formula  space group  case  theory  CBM depth below vacuum [eV]
MgCdSSe(010) slab  No. 6  18.7 Å film  mBEEF  3.87